the second intermediate in the aqueous cleavage of the Zr-O bond of Zr(OH)3-OZr(OH)3 (a cluster model of ZrO2) by oxalic acid, 3 further explicit waters, etchant at 1 mol/L, a path on which the metal first binds the new group; at this point: with the bond whole and a new group other than water on the metal / ωB97M-V/SMD//B3LYP-D4 / Zr–O(leaving group) Wiberg bond index 0.54 / IAO-derived charge of the zirconium center 1.77 e / q_IAO(leaving O) -0.81 e
amorphous ternary oxide containing gallium and zinc in a mole ratio of 1 to 1, Zn atom (bonded to 4 O; 3.63 Å from the defect) at an O vacancy holding two H (charge 0; as two H on metals; the missing O was bonded to 2 Ga and 1 Zn; nearest metals Ga at 1.7 Å, Ga at 2.9 Å, Ga at 3.1 Å, Zn at 3.6 Å and Ga at 3.7 Å) / LAK on r2SCAN geometries (remark: such values missed their lab check; a learned potential made the glass; includes a lasting rearrangement of the glass) / nuclear quadrupole coupling constant C_Q of ⁶⁷Zn 23.7 MHz